At the transition-state theory on RPBE//r2SCAN+rVV10 level, the reaction SiH3Cl(g) → SiH2Cl* + H* (dissociative adsorption) at the two atoms of one dimer (bare Si and bare Si) on otherwise hydrogen-terminated Si(001) 2x1 surface (2.36 nm² simulation cell) (remark: r2SCAN+rVV10 missed its lab check on barriers) shows a log10 r (r in s⁻¹ per free site), from the gas phase at 1 Torr and 400 °C of 0.1, a log10 r (r in s⁻¹ per free site), from the gas phase at 1 Torr and 600 °C of 0.5, a log10 r (r in s⁻¹ per free site), from the gas phase at 1 Torr and 800 °C of 0.8 and a log10 r (r in s⁻¹ per free site), from the gas phase at 1 Torr and 1000 °C of 1.0.